DFT results

## SnGe2N4 (Pm)
DFT (PBE) results
cell volume per atom: 14.0 Å3/atom